Computed values

Within HSE06 hybrid DFT, TlIn4I2Br3 (Imm2) is found to have a ΔE$_{mix}$ vs. Immm TlIn$_4$I$_5$ and Immm TlIn$_4$Br$_5$ of 7.763 meV per atom.